Q: What does rev-vdW-DF2//r²SCAN+rVV10 give for the reaction Ga(NH2)3* → Ga vacancy + Ga(NH2)3(g) at a top Ga atom (originally bonded to 3 F and 2 O) on fluorinated β-Ga2O3(010), with 11.6 F per nm² (1.37 nm² cell) (remark: not checked against measurements; a state may be metastable; the surface is metastable, as it has a lower form)?
A: The etch product desorption energy is 5.51 eV.

Task: estimate the HSE06 ΔSCF on r²SCAN geometries result for an O atom (neighbours Ga at 1.91 Å (which has 5 O), Zn at 1.97 Å (4 O), Ga at 1.98 Å (4 O), In at 2.23 Å (6 O); 2.34 Å from the defect) at an O vacancy (charge 0; the missing O was bonded to 1 In, 2 Ga and 1 Zn; nearest metals In at 1.6 Å, Ga at 1.6 Å, Ga at 2.7 Å, Zn at 3.1 Å and Ga at 3.2 Å) in amorphous In-Ga-Zn oxide (In:Ga:Zn = 3:2:1) (remark: not checked against measurements; a learned potential made the glass; the structure isn't a minimum in HSE06).
Answer: oxygen 1s core-level binding energy minus its mean value in the film without defects 0.30 eV

Task: estimate the binary-encounter-Bethe (BEB) theory on G0W0 levels//ωB97X-D3(BJ) result for gaseous PtOBr (name: bromooxoplatinum) (remark: not checked against measurements; a ground state's spin is unsure; spin-contaminated).
Answer: maximum total electron-impact ionization cross section 11.4 Å² and electron ionization (EI) cross-section peak energy 76 eV

Task: estimate the ωB97M-V/SMD//B3LYP-D4 result for the breaking of the Zr-O bond in a cluster model of ZrO2, Zr(OH)F2-OZr(OH)3, on reaction with HF2⁻ in the aqueous phase (3 extra explicit H2O, [etchant] = 1 M, incoming ligand coordinates to the metal first) (remark: this method missed its lab check; includes the metal's uptake of water; the metal may hold too few waters; forms with a further bridge, which can be much lower, were left out).
Answer: ΔE_elec of the product complex vs. separated reactants -227.5 kJ mol⁻¹

Q: What does HSE06 ΔSCF on r²SCAN+rVV10 geometries give for an In atom (in C2H6In; bonded to 2 C, and to O and F of the surface) of reacted InMe3 (split into C2H6In (on F and O) and CH3 (on Zn)) on fluorinated ZnO(10-10) surface of wurtzite, 11.9 F per nm² (coverage 0.75 × 10¹⁴ cm⁻²) (remark: not checked against measurements; the surface is metastable, as it has a lower form; other products may be lower)?
A: The XPS chemical shift of In 3d5/2 referenced to In bound to 3 C in gaseous In(CH3)3 is 0.93 eV.

Task: estimate the HSE06 result for a defect pair of a nitrogen vacancy and a hafnium substitutional on silicon in β-silicon nitride (space group P63/m, #176) (3-fold Si-coordinated N site, mean distance 1.73 Å, total magnetic moment 1 μB for q = +2 and 0 μB for q = +1) (remark: one charge is never the lowest (negative U)).
Answer: (+/2+) level relative to the valence band maximum 0.13 eV and (+/2+) level's depth below the conduction band minimum 5.63 eV

Task: estimate the r²SCAN on r²SCAN+rVV10 geometries result for the reaction Si-O + CH3OH → Si-OCH3 + H-O of one molecule with one Si-O bond in Si32C16O48H32 model of organosilicate glass (SiCOH) in which one bridge in four is CH2 (averaged over 3 representative bonds) (remark: barely checked against measurements; the glass is a bond-switching model; probably about 0.2 eV too low, to judge by coupled cluster on molecules; a higher saddle may lie on the way; at some sites a higher saddle may lie on the way).
Answer: transition-state energy relative to the gas-phase molecule and pristine glass 2.12 eV and transition-state energy above the molecule's lowest state beside the bond 2.42 eV

Task: estimate the HSE06-D3(BJ)//r²SCAN+rVV10 with a ωB97M-V cluster correction result for the etch step (*Ge)(*Si)(*SiH)GeH + H(g) → (*Si)(*SiH)GeH2 + *Ge• (H• breaking the Ge-Ge back bond) on Si0.5Ge0.5(100)(2×1) with two H per dimer (one on each atom) (at a site with one Ge that starts bonded to H at 1.54, Si at 2.40, Si at 2.46 and Ge at 2.44 Å, whose 2.44 Å bond breaks, 1.22 nm² cell) (remark: not checked against measurements; one random arrangement of the alloy).
Answer: E(product) − E(separated reactants) -0.97 eV